Crystal  System  Functional  Remark  Result
Si(111) surface with each topmost Si atom capped by one CH<sub>3</sub>  surface Si atom (bonded to 3 Si, and to C of the adsorbate; 1.9 Å below the adsorbate-free surface's top heavy atom) beside reacted C2H4 (turned into C3H7 (with CH3 from the slab, on Si)), coverage = 0.87/nm2  r2SCAN+rVV10  other products may be lower  Si–Si bond length 2.36 Å; substrate–adsorbate bond distance d(Si–C) 1.92 Å
Si<sub>0.5</sub>Ge<sub>0.5</sub>(100)-p(2×2) (clean, asymmetric-dimer model)  surface Si atom (bonded to 2 Si and Ge, and to Si of the adsorbate; 0.5 Å below the adsorbate-free surface's top heavy atom) beside reacted Si2H6 (split into SiH3 (on Si) and SiH3 (on Ge)), coverage = 0.82/nm2  r2SCAN+rVV10  one random arrangement of the alloy; other products may be lower  Si–Si bond length 2.37 Å; interatomic distance between bonded Si and Ge atoms 2.46 Å; Si–Si bond distance to the adsorbed species 2.34 Å
bare, unpassivated (001) surface of the C54 polymorph of TiSi<sub>2</sub>  surface Si atom (bonded to 2 Si and 3 Ti, and to C of the adsorbate; 0.1 Å below the adsorbate-free surface's top heavy atom) beside intact adsorbed CH2, coverage = 0.64/nm2  r2SCAN+rVV10  the thin slab distorts; the surface is metastable, as it has a lower form  Si–Si bond length 2.49 Å; shortest Si–Ti bond length 2.58 Å; length of the longest silicon–titanium bond 2.68 Å; substrate–adsorbate bond distance d(Si–C) 1.95 Å